First-principles data

Compound & Symmetry & Method & Electronic part of the relative permittivity (ε$_{el}$) \\
\hline
Lu$_2$(CN$_2$)Cl$_4$ & C2/m, no. 12 & DFT-r2SCAN & 2.86 \\